Computed values

According to transition-state theory on rev-vdW-DF2//r²SCAN+rVV10, the reaction Mo(MeCp)(CO)2(NO) → O* + C8H7MoNO2* (Mo(MeCp)(CO)2(NO) = dicarbonyl(methylcyclopentadienyl)(nitrosyl)molybdenum) at a full inhibitor layer of bis(dimethylamino)dimethylsilane (bound by SiMe2(NMe2)2 → SiC6H17N2* + ½ H2; 2.0 per nm²), less one molecule per cell, on Mo(110) (clean surface) (10 Pa gas pressure, 1.54 nm² cell) (remark: not checked against measurements; from a constrained structure, not a true saddle; with estimated vibrations) has a log10 of the rate constant of the reverse reaction in s⁻¹ at 250 °C of -13.1 and a log10 of the reactive sticking coefficient at 250 °C of 0.0.
At the PBEsol on HSE06 geometries level, an O vacancy (charge +2; 4.4 Å into the amorphous SiO2 from the interface; nearest its centre are O at 1.7 Å, Si at 2.1 Å and O at 2.7 Å) in a stack of amorphous InGaZnO4 capped with amorphous SiO2 (model no. 2) (remark: atoms' shifts narrowly missed their lab check; one small model of the interface; not converged with the cell's size) shows a change in initial-state O 1s binding energy caused by the defect at one atom 3.6 Å from its centre of 0.40 eV, a change in initial-state Si 2p binding energy caused by the defect at one atom 3.8 Å from its centre of 0.80 eV, a change in initial-state O 1s binding energy caused by the defect at one atom 3.9 Å from its centre of 3.25 eV, a change in initial-state O 1s binding energy caused by the defect at one atom 4.0 Å from its centre of 1.42 eV and a change in initial-state Si 2p binding energy caused by the defect at one atom 4.0 Å from its centre of 1.55 eV.
According to r²SCAN+rVV10, a freestanding (011)-oriented Hf0.5Zr0.5O2 thin film 8 cation layers thick, cut from the ferroelectric orthorhombic Pca2_1 phase (P ∥ c, alternating Hf/Zr planes, 1 × (NH2⁻ on the P+ face, H⁺ on the P− face) adsorbed per 37 Å²) (remark: not checked against measurements) has a distance between cation planes 7 and 8, counting from the positively polarised side of 1.609 Å.
At the LAK ΔSCF on r²SCAN geometries level, an In atom (with a share of the trapped electrons; neighbours O at 2.02, 2.14 and 2.19 Å; nearest metal Ga at 2.77 Å; 2.6 Å from the defect) at interstitial H (charge -1; as a hydroxyl; nearest metals In at 2.6 Å, In at 2.6 Å, Zn at 2.7 Å, In at 2.8 Å and In at 2.8 Å) in amorphous phase of In-Ga-Zn-O with 4:1:1 cation stoichiometry (remark: not checked against measurements; a learned potential made the glass; metals trap two of the electrons, and in HSE06 such forms are almost never as stable as charge +1; without the cell's charged background, about 0.2 eV higher per unit of positive charge) shows an In 3d XPS binding energy shift vs. the mean over In atoms in the defect-free film of -0.37 eV.
According to r²SCAN + Boltzmann transport with a constant relaxation time, B2 Ba1 Rh2 (I4/mmm) (r2SCAN-optimized geometry) (remark: this method missed its lab check on Hall coefficients for a constant mean free path; the mean Hall coefficient's sign depends on the scattering that is assumed) has a weak-field ordinary Hall coefficient at 295 K with the magnetic field along the a axis of -8.88 ×10⁻¹⁰ m³/C, an initial slope dρ_H/dB of the ordinary Hall resistivity at 295 K for B ∥ c (negative if electron-like) of 15.0 ×10⁻¹⁰ m³/C and an ordinary Hall effect (OHE) coefficient averaged over orientations at 295 K (weak field, negative for electrons) of -0.913 ×10⁻¹⁰ m³/C.
According to LAK ΔSCF on r²SCAN geometries, an In atom (with a share of the trapped electrons; neighbours O at 2.15, 2.17, 2.27 and 2.35 Å; nearest metal Zn at 2.69 Å; 3.96 Å from the defect) at interstitial H (charge -1; as a hydroxyl; nearest metals Ga at 2.3 Å, Ga at 2.4 Å, Ga at 2.7 Å, Zn at 2.7 Å and Zn at 2.7 Å) in InGaZnO4 in the amorphous state (remark: not checked against measurements; a learned potential made the glass; the structure isn't a minimum in HSE06; it may ionize in a larger cell; metals trap two of the electrons, and in HSE06 such forms are almost never as stable as charge +1; includes a lasting rearrangement of the glass; without the cell's charged background, about 0.2 eV higher per unit of positive charge) has an In 3d XPS binding energy shift vs. the mean over In atoms in the defect-free film of -0.38 eV.
At the B2GP-PLYP-D3(BJ)//ωB97X-D3(BJ) level, the gas-phase dissociative electron attachment e⁻ + AlMe2(iPr) → AlMe2⁻ + iPr (remark: not checked against measurements) shows a 0 K thermochemical threshold energy of 2.19 eV.
At the r²SCAN+rVV10 level, layered hexagonal (held flat) AlN with Mg on 16.7% of the cation sites and Ta on 8.33% of the cation sites (clamped to the wurtzite phase's (0001) plane at -1% biaxial strain, one quasi-random Al36Mg8Ta4N48 cell) shows an effective coordination of Al atoms of 3.4, a mean interatomic distance from Al to its bonded neighbors of 1.816 Å, an effective coordination of Mg atoms of 3.9, a mean interatomic distance from Mg to its bonded neighbors of 1.953 Å, an effective coordination of Ta atoms of 4.0 and a mean interatomic distance from Ta to its bonded neighbors of 1.929 Å.
At the harmonic transition-state theory on rev-vdW-DF2 level, CH3CHCH2* → CH3CHCH* + H* on Hf/N-terminated HfN(100) (remark: this method missed its lab check on barriers; the program warned about an electronic state) shows a log10 of the forward rate coefficient in s⁻¹ at 200 °C of 4.5, a log10 of the forward rate coefficient in s⁻¹ at 300 °C of 6.1, a log10 of the forward rate coefficient in s⁻¹ at 400 °C of 7.2, a log10 of the reverse rate constant in s⁻¹ at 300 °C, per site at unit coverages of 5.9 and a log10 of the reactive sticking coefficient at 300 °C of -3.0.
According to PBEsol on r²SCAN geometries, interstitial Zn in a-SiOₓ with stoichiometry parameter x = 1.5 (charge state +2, EF at midgap, averaged over the lowest-energy site of each cell) (remark: not checked against measurements; the glass is a bond-switching model) has a solution energy with respect to elemental bulk Zn of 3.76 eV and an incorporation energy relative to an isolated Zn atom of 2.18 eV.
At the scalar-relativistic Hartree-Fock level, an isolated pair of neutral Cr and In atoms (lowest electronic state found, spin-unrestricted) (remark: unlike r2SCAN's) shows an excess of α over β electrons at an interatomic distance of 2 Å of 7, an excess of α over β electrons at an interatomic distance of 2.2 Å of 7, an excess of α over β electrons at an interatomic distance of 2.4 Å of 7 and an excess of α over β electrons at an interatomic distance of 2.6 Å of 7.
At the LAK on r²SCAN geometries level, C-substituted SiGe (F-43m, 1.56% C occupancy on the Ge site, 3.7×10²⁰ cm⁻³) (ordered alloy, periodic dopants in charge state q = 0, undoped lattice parameters from r2SCAN, w/o SOC) (remark: not checked against measurements) shows an energy shift of the top of the valence band on doping, with the cores of the host atoms lined up of -0.005 eV, a valence-band-edge spectral weight after doping of 98 %, a percentage contribution of carbon to the valence band maximum (VBM) of 0.5 %, a ΔE_CBM (doped minus undoped, host cores aligned) of -0.029 eV, a remaining spectral weight at the bottom of the conduction band of 90 % and a fraction of the conduction band edge state on carbon of 1.5 %.
According to transition-state theory on r²SCAN+rVV10, the reaction Hf(MeCp)2Me(OMe) → C14H19HfO* + H* (by C-H scission; Hf(MeCp)2Me(OMe) = methoxo(methyl)bis(methylcyclopentadienyl)hafnium) at a full inhibitor layer of pyridine (bound by pyridine → C5H4N* + ½ H2; 4.7 per nm²) on bare W(110) (1.48 nm² cell, gas at 10 Pa) (remark: not checked against measurements; a product has no bond to the surface, and might desorb; the inhibitors move aside, over an unknown barrier; with estimated vibrations) has a log10(r_net / s⁻¹) per site at 150 °C, competing reactions neglected of -26.3, a log10(r_net / s⁻¹) per site at 250 °C, competing reactions neglected of -22.1 and a log10(r_net / s⁻¹) per site at 350 °C, competing reactions neglected of -19.2.
According to rev-vdW-DF2, single iron adatom on suspended monolayer TaS2 (1H polytype) without defects (adsorbed state, relaxed) (remark: the same calculation in r2SCAN+rVV10 missed its lab check) has a vertical distance from the sheet midplane of 1.99 Å.
At the GGA-PBEsol level, hexagonal wurtzite GaN containing scandium on 50% of cation sites, arranged as whole columns along [0001] (no external stress, supercell composition Ga24Sc24N48) (remark: the same calculation in r2SCAN+rVV10 missed its lab check) shows an ordinary component of the high-frequency dielectric tensor, E ⊥ c of 6.39 and an ε∞,∥ of 6.58.
At the r²SCAN level, Cu (Fm-3m) (under [111] uniaxial tensile stress) (remark: past the first instability in r2SCAN) shows an effective elastic modulus of the slowest sound wave at tensile strain ε = 12.5% of -2.4 GPa, an effective elastic modulus of the slowest sound wave at tensile strain ε = 15% of -7.4 GPa and an effective elastic modulus of the slowest sound wave at tensile strain ε = 17.5% of -11.6 GPa.
At the HSE06 on r²SCAN geometries level, an O atom (bonded to 1 Ga and 2 Zn; to 1 Ga and 3 Zn without the defect; 1.80 Å from the defect) at an O vacancy holding one H (charge +1; as H on metal; the missing O was bonded to 1 In, 1 Ga and 2 Zn; nearest metals Ga at 1.8 Å, Zn at 1.9 Å, In at 2.4 Å, Zn at 2.6 Å and Ga at 3.6 Å) in amorphous phase of In-Ga-Zn-O with 1:3:2 cation stoichiometry (remark: such values missed their lab check; a learned potential made the glass) shows a ¹⁷O C_Q of 4.48 MHz.
At the r²SCAN (VASP) level, Al-site Re at the (111) ISF in Al (Fm-3m) (remark: not checked against measurements; the reference site may not be converged) shows a segregation energy at the site closest to the fault plane (negative = bound) of 0.040 eV and a segregation energy at the lowest-energy site near the fault (negative = bound) of -0.090 eV.
According to PBEsol + Landauer transport, the asymmetric 90° grain boundary (1 -1 0)/(0 0 -1) in D023 Al3Zr (remark: the same calculation in r2SCAN missed its lab check on pure metals' clean boundaries; a form of nearly equal energy has another resistance) has a RA product of 3.59 fΩ m², a mean reflection coefficient for electrons arriving from the (1 -1 0) grain of 64.2 %, a mean reflection coefficient for electrons arriving from the (0 0 -1) grain of 46.8 % and a Landauer conductance divided by cross-sectional area of 0.1547 ×10¹⁵ S/m².
At the LAK on r²SCAN geometries level, an O atom (bonded to 3 In and 1 Zn at 1.95 to 2.23 Å) in amorphous In-Ga-Zn oxide (In:Ga:Zn = 5:1:3) (defect-free, quenched sample 2) (remark: such values missed their lab check; a learned potential made the glass) shows a ¹⁷O C_Q of 1.92 MHz.
According to rev-vdW-DF2, the reaction MoOCl4* + Si* → MoOCl3* + SiCl* on Si-terminated hexagonal MoSi2(10-11) has a d(Mo–Cl) at the transition state for the bond being cleaved of 3.66 Å, a Cl-Si bond length in the transition state (forming bond) of 2.68 Å, a transition-state imaginary-mode wavenumber with immobile slab atoms, sign dropped of 72 cm^-1, a net Bader charge of the adsorbate at the transition state of -2.22 e and a ZPE(TS) − ZPE(reactant state) of -0.03 eV.
According to r²SCAN+rVV10, clean c-TaN(100) substrate, distorted, after CO2 adsorption (associative (non-dissociative) adsorption at 0.65 nm⁻²) (remark: the thin slab distorts; the surface is metastable, as it has a lower form; a bond of the surface opens) has a distortion energy of the surface on adsorption of 2.27 eV, a deformation energy of the adsorbate of 5.02 eV, an interaction energy between the deformed adsorbate and the deformed surface of -9.54 eV, a non-local van der Waals contribution to the adsorption energy of -0.20 eV, a change in vibrational zero-point energy (ZPE) due to adsorption of 0.03 eV and a highest adsorbate harmonic frequency of 1140 cm^-1.
According to r²SCAN+rVV10, a 5-atom Ir cluster on monolayer h-BN (lowest form found, unreacted with the surface) (remark: this method missed its lab check) has an island binding energy per atom with respect to well-separated adatoms (> 0 if bound) of 2.93 eV, a reaction energy for cluster(N) → cluster(N−1) + isolated adatom, all adsorbed of 3.63 eV, an E/atom above the bulk metal of 3.59 eV, an energy released per atom on forming the adsorbed cluster from free gas-phase atoms (positive if exothermic) of 3.99 eV and an E_3 + E_2 − EN (adsorbed clusters, N the total number of atoms) of 4.55 eV.
According to CCSD(T)//ωB97X-D3(BJ), gaseous YI (name: yttrium monoiodide) (remark: not checked against measurements) has an ionization energy without geometry relaxation of 6.49 eV, an adiabatic ionization potential of 6.52 eV and an adiabatic electron affinity (EA_a) of 0.82 eV.
At the rev-vdW-DF2 level, Me-amd* + SiH2* formation from SiH2N(C(CH3)(NCH3))(CH3)* on a (10-15)-oriented Ru surface (Me-amd: N,N'-dimethylacetamidinate) (remark: further bonds break past the saddle) shows a d(N–Si) at the transition state for the bond being cleaved of 2.31 Å, a transition-state imaginary-mode wavenumber with immobile slab atoms, sign dropped of 145 cm^-1, a net Bader charge of the adsorbate at the transition state of -0.03 e and a ZPE(TS) − ZPE(reactant state) of -0.06 eV.
At the r²SCAN level, diffusion of the interstitial C along the Σ3 (111)[1-10] symmetric tilt grain boundary in CsCl-type RuAl (remark: not checked against measurements) shows a diffusion barrier along [1-10] of 1.00 eV, a diffusion barrier along [11-2] of 1.00 eV, a lowest activation energy for migration along the boundary minus that in the bulk of -0.72 eV and a migration barrier in the easiest direction minus the bulk's, plus the segregation energy of -0.34 eV.
At the HSE06-D3//r²SCAN+rVV10 level, aniline adsorbed on Ge(100)-(2×1), with one Cl on each dimer atom (associative (non-dissociative) adsorption at 0.78 nm⁻²) (remark: not checked against measurements) shows an adsorption energy, defined as E(adsorbate/surface) − E(surface) − E(free adsorbate) of -0.43 eV.
At the HSE06 ΔSCF on r²SCAN+rVV10 geometries level, an O atom (bonded to Mo, and to Hf of the surface) of intact adsorbed MoO2Cl2 on monoclinic HfO2(-111) hydroxylated to 2.3 bridged and 2.3 terminal OH groups/nm² (adsorbed at a surface density of 0.76 × 10¹⁴ per cm²) (remark: its lab check passed, but had no case like this) shows an O 1s BE (vs. E_vac of the adsorbate-free surface, one-point calibration to experiment) of 535.96 eV and an O 1s relative binding energy (substrate line set to zero) of 0.76 eV.
At the B2GP-PLYP-D3(BJ)//ωB97X-D3(BJ) level, the gas-phase dissociative electron attachment e⁻ + triazole → C2H2N3 (SMILES C1=NC=N[N]1) + H⁻ (parent molecule: 1,2,4-triazole) (remark: not checked against measurements) shows a 0 K thermochemical threshold energy of 4.14 eV.
At the GGA-PBEsol level, Co on Ir's site next to a vacancy of Ir in fcc Ir (Fm-3m) (in the lowest form on its migration path) (remark: this method missed its lab check) shows a lowest principal value of the force dipole tensor (positive when it dilates the crystal) of -20.4 eV, a P2, elastic dipole tensor eigenvalue with P1 ≤ P2 ≤ P3 (positive for expansion) of -20.4 eV and a maximum eigenvalue of the elastic dipole tensor Pij (positive = expansive) of -18.4 eV.
According to ωB97M-V/C-PCM//B3LYP-D4, OH⁻-induced gallium–nitrogen bond scission in [Ga(OH)3–NH2]⁻(aq) (a molecular model of GaN under basic conditions) (3 additional explicit water molecules, 1 M etchant, hydrolysis) (remark: this method missed its lab check; the change with temperature is unreliable; continuum solvation is poor at so high a charge; the metal has fewer neighbors than in many solids, so may react far more easily than its film; the metal may hold too few waters; ωB97M-V's barriers on metals are below measured ones) has a log10 of the pseudo-first-order Eyring rate constant per bond in s⁻¹ at 80 °C and 1 mol/L etchant of 8.2.
At the r²SCAN on HSE06 geometries level, selenium at a substitutional site (SeSi) in diamond cubic Si (Fd-3m) (charge +1, spin 1/2, about Td symmetry, nucleus: Si with 4 Si at 2.36 Å, 5.92 Å from the atom with the most spin, mean of 24 alike) shows a net spin within the atom's Voronoi cell of 0.001 electrons.